DFT (PBE) run on Hf1 S4 Zr1 [P2₁/m, #11] (remark: doubtful) finished: static k value = 18.6
DFT (PBE) run on Cd1 Mg3 S6 Zn2 [P3m1, #156], in the unit cell of Mg₃CdZn₂Se₆ finished: static k value = 11.3